DFT results

DD-PBE0 on HSE06 geometries gives Ga on Zr's site next to a vacancy of O in monoclinic ZrO2 (P21/c) (charge -2, spin 1/2, on the O site with 3 Zr at a mean 2.09 Å, about C1 symmetry, nucleus: Zr with 7 O at 2.04 to 2.27 Å, 3.46 Å from the atom with the most spin) (remark: hardly checked against measurements for such a metal; much of the isotropic part may be the PAW potential's error; the isotropic part is numerically unsure by about 3 MHz; the orbital term is left out, and may be large; the isotropic part lacks core polarization) an a_iso(⁹¹Zr) of -10.3 MHz.